DFT results

Mn2Ge, film, in (10-10) orientation,, about 14 Å thick, with nickel in place of the outermost manganese by DFT-LDA -> electronic density of states near the Fermi level (within about 0.2 eV) 1.018 states/eV per atom, spin polarization near the Fermi level -7.12 %, maximum local spin moment 2.227 Bohr magnetons